formula; symmetry; functional; result
VFeNi6; #123; r²SCAN; states at the Fermi level 0.37 per eV per atom
Fr2CaTe2; Ibam; r2SCAN+rVV10; "field gradient Vzz (Te) 1.36 ×10²¹ V/m²; field gradient's asymmetry (Te) 0.31"